* MnCr2SnO6 [R3, #146]: SCAN0 net magnetic moment 0.10 μB per atom